bare Ru(0001), surface Ru atom (bonded to 9 Ru, and to Cl and Hf of the adsorbate; level with the adsorbate-free surface's top heavy atom) beside reacted HfCp2Cl2 (split into C10H10ClHf (on Ru) and Cl (on Ru)), coverage 0.99 per nm² / r2SCAN+rVV10 (remark: other products may be lower) / shortest bond length Ru-Ru 2.60 Å / longest bond length Ru-Ru 2.75 Å / bond length Ru-Cl (to the adsorbate) 2.46 Å / bond length Ru-Hf (to the adsorbate) 3.25 Å